DFT results

HISS gives a thin (100)-oriented layer of Co2PtSi2 (thickness t ≈ 13 Å (ordered-cell indices)) a theoretical band gap of 0.00 eV.

r²SCAN predicts that a neutral S vacancy (next to 2 In, 1 Mg and 1 V) in Mg2VIn3S8 (R-3m) (28-atom cell, from the pure elements) (remark: doubtful: the reference from which the result counts may be unsound) has a formation energy of 2.12 eV.

HSE06+D3(BJ) gives a 2D form of ZrSnS2Te2 (Pm, #6) (2 ML) (remark: doubtful) a work function of 5.63 eV.

HSE06 predicts that In5N2P2Sb(100) surface (I-4m2, #119) (7.8 Å thick layer) has a work function of 4.05 eV.

r²SCAN gives CsKCdPbO4 (P2/m) an electron effective mass of 0.37 electron masses.

HSE12s predicts that the (110) surface of MnSn4Te5 (I4) (13.8 Å film) (remark: not the ground state) has an ionization energy of 4.53 eV.

HSE06+D3 predicts that a 2D form of AlAsSiS (P3m1, #156) (1L) has an electron effective mass of 0.65 electron masses.

PBEsol predicts that a neutral Ge vacancy (site 3 of 4) in SnGe4Se4Te (Cm) (30-atom cell) has a mean outward shift of the defect site's first shell of neighbours of 0.070 Å and a largest shift of a host atom of 0.194 Å.

r²SCAN gives Lu4Te3SO3 (C2) (remark: doubtful) an electron effective mass of 0.08 electron masses.

WC gives F substituting for O (site 2 of 2) in 9R-BaRuO3 (R-3m) (1 in 18) a density of states within about 0.4 eV of the Fermi level of 0.562 states/eV per atom.

HSE06 predicts that neutral S on the Pb site (site 3 of 3) in PbCdS2 (P1, #1) (relative to the pure elements, supercell of 24 atoms) (remark: doubtful: it includes the strain energy of another functional's geometry) has a formation energy of 2.00 eV.

SevenNet-l3i5 (machine-learned potential) predicts that a neutral Cu-site vacancy in Ba2CuAuO4 (P4/mmm, #123) (relative to the pure elements, supercell of 32 atoms) has a formation energy of 1.78 eV.